DFT results

CaBGeP [P4/nmm]
functional: GGA-PBEsol
volume per atom: 17.8 A^3/atom

Na₃Ba₂SrP₃ [Amm2]
functional: r²SCAN+SOC
volume per atom: 27.4 A^3/atom

Mn3Pd3SiGe2 [P-62m]
functional: DFT-LDA
volume per atom: 13.7 A^3/atom

Fe8Co4Ni3Pd [Pmm2]
functional: EAM (force field)
volume per atom: 11.7 A^3/atom